According to SG4, Y₆SbO₁₂ (R3̄) has a mean atomic volume of 13.4 Å³ per atom. According to WC, ZnZr₃ (Pmmn) (at the lattice parameters of MgZr₃) has a computed electronic band gap of 0.00 eV. According to r2SCAN+SOC, Pt₄Pd₄ZnAg (C2/m) has a density of states N(E) averaged over approximately EF ± 0.4 eV of 1.089 states/eV per atom. At the PBEsol level, TiNbAl4 (F-43m) (on the lattice of LuNbAl4) (remark: without LO-TO splitting) shows a highest phonon wavenumber at q = 0 (without LO–TO splitting) of 498 cm-1.